First-principles data

formula; case; theory; remark; reactant adsorption energy (negative if bound) [eV]; reaction energy after byproduct desorption, relative to the separated reactants [eV]; reaction energy from separated reactants to separated products at the most favorable site found [eV]; pre-desorption reaction energy E_rxn (vs. separated reactants) [eV]; ΔE for desorption of the volatile product [eV]
α-cristobalite SiO2(101) with 2.4 OSiMe3 and 2.4 OH per nm²; reaction O-H* + InMe3 → O-InMe2* + CH4 (first ligand exchange), 1.63 nm² cell; RPBE//r²SCAN+rVV10; not checked against measurements; 1.34; 0.43; -0.41; 0.58; -0.15